According to GGA-PBEsol, CrZn (space group P4/nmm) (spins up-down-up-down) has a maximum site-projected spin moment of 0.000 μB, a relative energy (ferromagnetic start = 0) of 0.000 meV per Cr atom and a density of states within about 0.4 eV of the Fermi energy of 0.691 states/eV per atom.

At the BLYP level, trigonal Cu2CrGaO4 (space group P-3m1) (up-up-down spin configuration) shows a maximum site-projected spin moment of 2.357 μB and a relative energy (ferromagnetic start = 0) of -31.79 meV per Cr atom.

According to HSE06 hybrid DFT, monoclinic FeOI (space group P2/c) has a maximum site-projected spin moment of 3.972 μB.

According to GGA-PBEsol, Cr2Cu2SbS6 (space group C2/m) (spins parallel) has a maximum site-projected spin moment of 2.383 μB.